DFT results

[DFT (PBE)] Ba3Mn4Si16 (I4/mmm, #139): volume = 18.3 Å³ per atom